Calculated properties

cobalt disilicide (Fm-3m), randomly distributed substitutional In on Si sites, 12.1 defects per 100 lattice sites, i.e. 18% of the Si sublattice, static lattice, directionally averaged by r²SCAN + Kubo-Greenwood on PBEsol geometries → ρ_res 81.6 μΩ cm, residual resistivity per unit defect concentration 6.8 μΩ cm per % of sites
molybdenum (Im-3m), randomly distributed substitutional Nb on Mo sites, defect-to-lattice-site ratio 12.0:100, frozen ions, orientationally averaged by r²SCAN + Kubo-Greenwood on PBEsol geometries → ρ_res 3.1 μΩ cm, residual resistivity per unit defect concentration 0.26 μΩ cm per % of sites